Ag2Ni3Mn3FePd(PO4)6 (space group C2) by r2SCAN+U => shear modulus 47.7 GPa, Young's modulus 127 GPa